At the ωB97M-V//r²SCAN+rVV10 with a CCSD(T) cluster correction level, the ligand transfer F* + SnCl2 → Cl* + SnFCl, which hands Cl to a top Si atom (originally bonded to 3 O and 1 F) on alpha-cristobalite SiO$_{2}$ (101) surface bearing 4.9 F per square nanometre (1.63 nm² supercell) (remark: not checked against measurements) shows a ΔE$_{ads}$ before reaction (negative if bound) of -0.51 eV, a reaction energy from the separated reactants to the separated products of 0.83 eV, a reaction energy with products still adsorbed, relative to the separated reactants of 0.32 eV and a desorption energy (E$_{des}$) of the gas-phase product of 0.51 eV.